DFT results

Within r2SCAN meta-GGA, Zn2Au3Li3 (space group Immm) is found to have a calculated band gap of 0.00 eV.